Simulation summary

According to PBEsol ΔSCF on r2SCAN+rVV10 geometries, a surface Hf atom (bonded to 4 O and 2 H; 0.9 Å below the adsorbate-free surface's top heavy atom) beside reacted SiH4 (split into SiH3 (on Hf and O) and H (on Hf)) on pristine (001) facet of m-HfO2 (adsorbate coverage of 0.95 per nm²) (remark: its lab check passed, but had no case like this; the surface is metastable, as it has a lower form; its calibration, in a metal, may not carry over; other products may be lower; less sure for a transition metal in a compound) has a core-level Hf 4f7/2 binding energy (from the vacuum level of the adsorbate-free surface, calibrated to one measured line) of 21.66 eV.